DFT results

compound & symmetry & case & method & q_Bader(Os), tighter site in the fault plane [e] & first-neighbour distance of Os at the tighter site in the fault plane [Å] & QTAIM charge of Os at a site remote from the fault [e] & nearest-neighbor distance of Os far from the fault [Å] & defect relaxation volume away from the fault, in the bulk-like region [Å3] \\
\hline
Ru & #194 & Os replacing Ru at the coherent twin interface with (10-11) twin plane & r2SCAN & -0.10 & 2.528 & -0.12 & 2.643 & 0.6 \\